{"compound": "α-cristobalite SiO2(101) with 4.9 single silanols per nm²", "system": "band of the symmetric C-H stretch of CH3 bonded to O (one mode per cell) at the reacting site after the step O-H* + Hf(MeCp)2Me(OMe) → O-Hf(MeCp)Me(OMe)* + MeCpH, 1.6 nm² cell", "method": "r2SCAN+rVV10", "remark": "such values missed their lab check in r2SCAN+rVV10; the product may have lower forms", "ν̃_harm [cm^-1]": 2986, "anharmonic frequency (Morse estimate) [cm^-1]": 2855, "harmonic frequency of the deuterated isotopologue (D replacing H) [cm^-1]": 2137}